Formula & Theory & Remark & Work function Φ of the detached electrode [eV] & Work per unit area to separate the interface without relaxation [J m-2] \\
\hline
Ga3Cu on amorphous ZrO2 & r2SCAN & a learned potential made the glass & 4.25 & 0.683 \\
a-ZrO₂ with a Ti₃Mo overlayer & r2SCAN & a learned potential made the glass & 3.67 & 4.29 \\